* Li₃Cu₃P₂S₈ (P1): r²SCAN formation energy -0.75 eV per atom
* Ga₂Al₅P₄Bi₃ (R3m): PET-OMAD-S (machine-learned potential) bulk modulus 59 GPa
* PrSeCl (P4/nmm): HSE largest spin moment on one atom 1.910 μB
* ordered Sn₀.₅Ge₀.₅ (C2/m), +0.8% biaxial strain in the (001) plane: vdW-DF2 density of states within about 0.2 eV of the Fermi level 0.047 states/eV per atom
* O₂BrF (Cc): TASK hole mass (harmonic mean over directions) 2.132 m_e
* Ir₄Pt₆Ni₂CuAu₃ (P1), at 3 GPa: r²SCAN lattice constant a 4.720 Å, lattice constant b 5.471 Å, lattice constant c 9.901 Å, density 19.41 g/cm³, mean distance to the nearest neighbour 2.632 Å, shortest distance from Pt to its first shell of neighbours 2.616 Å
* yttrium indium gallium nitride Y₂InGa₂N₅ (I4mm): GGA-PBEsol volume 12.3 Å³ per atom
* Sr2Zn3Ga4Sn (P-4m2): r²SCAN formation energy -0.40 eV per atom